Simulation summary

Compound; Symmetry; Method; Remark; Total magnetic moment per atom [μ_B/atom]
Zr2HfCTe; Pnma; DFT-r2SCAN; -; 0.00
ScIn3O6; R3; DFT-r2SCAN; -; 0.00
Cu16La7RbO32; P2; r²SCAN+U; the magnetic order is undecided; 0.11
La3BC2N; Cmcm; DFT-r2SCAN; -; 0.00
L12 Co3Ti; Pm-3m; DFT-PBEsol; the magnetic order is undecided; 0.15
HfGa18Lu17O53N; P3m1; DFT-r2SCAN; -; 0.00
HfAuGa; P-6m2; DFT-r2SCAN; -; 0.00
Sc2HfCo4Ge2Si2; Immm; DFT-r2SCAN; -; 0.00
Zr8In2N9; R-3m; DFT-PBEsol; -; 0.00
LiSr15(O2)16; C2; r²SCAN0; the magnetic order is undecided; 0.02
PaLuO4; Pmmn; DFT-r2SCAN; -; 0.00
ZrAsSe; Immm; DFT-r2SCAN; -; 0.00